Calculations on Gd<sub>6</sub>O<sub>12</sub>Te [R-3] with HSE yield a calculated E<sub>g</sub>^dir of 4.61 eV and a calculated band gap with SOC of 4.46 eV.
With r²SCAN+rVV10, we obtain for AuCrSrTe<sub>3</sub> [P2<sub>1</sub>/m] a Cr NQCC (absolute value) of 2.57 MHz and a max. NQR freq. (Cr) of 1.43 MHz.